{"formula": "InEu3O", "sg": "#221", "xc": "DFT-PBEsol", "PBEsol band gap excluding f states (at the Hubbard-I valence) [eV]": 0.0}